Calculated properties

We ran PBEsol on InGaNSb [P3m1] (remark: doubtful) and found that its ⟨vF⟩ is 3.924 10⁵ m/s. We ran HSEsol on aluminum antimonide (AlSb) [P3m1] (under +1% of biaxial strain in the (0001) plane) and found that its calculated widest DOS gap near the Fermi level EF is 1.461 eV and its calculated electronic gap between occupied and empty levels is 1.461 eV. Experimentally, unstrained AlSb (F-43m) has a band gap of 1.62 eV (300 K). When an iodine dopant on a selenium site in pyrite-type zinc diselenide [Pa-3] (1 in 16) is calculated with HSE06@PBE, the calculated widest DOS gap near the Fermi level EF is 0.863 eV, the calculated electronic gap between occupied and empty levels is 0.863 eV, the cell spin magnetic moment is 0.999 Bohr magnetons and the largest atomic spin magnetic moment is 0.242 Bohr magnetons. When an arsenic dopant on a tellurium site (next to 6 Ge) in Ge2SbAuTe5 [P3m1] (1 in 20) is calculated with optB88-vdW (remark: doubtful: it includes the strain energy of another functional's geometry), the substitutional energy is 0.4 eV.